DFT results

Q: What does r²SCAN give for substitutional Sb on the Mg site in Mg6SiO8 (space group No. 225) (1 out of 12) (remark: doubtful: the moment doesn't fit the electron count, so bands are partly filled on this k-mesh)?
A: The computed largest gap near EF is 1.475 eV and the computed energy separation between the highest filled and lowest empty states is 0.000 eV.

Task: estimate the DFT-LDA result for AlGa6P2As5 (space group No. 8).
Answer: computed largest gap near EF 0.764 eV and computed energy separation between the highest filled and lowest empty states 0.764 eV